DFT results

| crystal | case | theory | remark | impurity segregation energy with respect to the substitutional position in bulk Ru (negative = attractive) [eV] |
|---|---|---|---|---|
| palladium at the (20-21)[1-210] symmetric tilt grain boundary in hcp ruthenium | substitutional at the most compressed Ru site, one solute per 0.72 nm² | DFT-r2SCAN | this method missed its lab check | -0.15 |